DFT results

TaCo3 [I4/mmm, #139], substitutional W on the Ta site (WTa), 1 in 8 / DFT-PBEsol / density of states within about 0.4 eV of the Fermi level: 1.206 states/eV per atom / spin polarisation near the Fermi level: -25.05 % / net spin moment of the cell: 15.22 μB / largest spin moment on one atom: 0.908 μB
Ru3Ge7 [Im-3m, #229], neutral missing Ge atom (VGe) (4-fold site), 40-atom cell, Ge-rich / DFT-HSE06 (remark: doubtful: it includes the strain energy of another functional's geometry) / defect formation energy: 2.50 eV
Ge2SeTe(010) surface [Cm, #8], 6.1 Å film / DFT-HSE06 / computed smallest direct gap: 1.279 eV
ScCrO3 [Pnma], (001) surface, 10.0 Å film / PET-OMat-S+D3(BJ) (machine-learned potential) (remark: not the ground state) / surface energy: 2.05 J/m2
LaInZnTe2Se [Pm, #6] / DFT-r2SCAN / hole mass (harmonic mean over directions): 0.583 m_e / shear modulus (Hill average): 12.93 GPa / Young's modulus (Hill average): 31.64 GPa / energy of mixing from LaInZnTe3 and LaInZnSe3 in the P21/m structure: 11.18 meV/atom / Poisson's ratio (Hill average): 0.223 / longitudinal speed of sound in a polycrystal: 2.632 km/s
MgScCrS4 [Imma, #74], neutral Sc antisite on the Mg site (ScMg), 28-atom cell, from the pure elements / PET-OMat-S (machine-learned potential) / defect formation energy: -0.75 eV
Hf4TaSe5Te5 [P3m1, #156] / mTASK / density of states within about 0.4 eV of the Fermi level: 0.189 states/eV per atom
In3GaAs4 [Amm2, #38], substitutional Al on the Ga site (AlGa), 1 in 4 / DFT-r2SCAN / lattice constant a: 4.239 Å / lattice constant b: 16.94 Å / lattice constant c: 12.02 Å / mean distance from the doped site to its 4 nearest neighbours: 2.495 Å / change in volume per atom: -0.037 %
RbKZn2P2(11-20) surface [P-3m1, #164], 10.1 Å film / DFT (LDA) (remark: doubtful: it includes the strain energy of another functional's geometry) / surface energy: 0.69 J/m2
RhCoPt2(11-20) surface [R-3m, #166], 5.4 Å film / DFT-HSE06 (remark: doubtful) / work function: 4.82 eV
In8Te5SeS2, sheet / DFT-HSE06 / energy of formation: -0.51 eV/atom
ScNi4Au [F-43m, #216], neutral missing Sc atom (VSc), 24-atom cell, from the pure elements / DFT-r2SCAN / defect formation energy: 5.19 eV
Pt3Cu4Al [R3m, #160], substitutional Mn on the Cu site (MnCu) (site 4 of 4), 6.25% Mn / DFT-PBEsol / lattice constant a: 2.716 Å / lattice constant c: 50.32 Å / mean distance from the doped site to its 12 nearest neighbours: 2.643 Å / change in volume per atom: 0.479 %
Ni3AgAl4(11-20) surface [R3m, #160], 6.8 Å film / DFT-r2SCAN / density of states within about 0.2 eV of the Fermi level: 0.554 states/eV per atom / spin polarisation near the Fermi level: -41.26 % / largest spin moment on one atom: 0.897 μB
YSeO3F [P21/c] / r2SCAN+rVV10 / computed widest gap near the Fermi level: 4.812 eV / computed gap between filled and empty levels: 4.812 eV
BaSr2Te3 [C2/c] / r2SCAN+D3(BJ)+SOC / computed band gap: 1.78 eV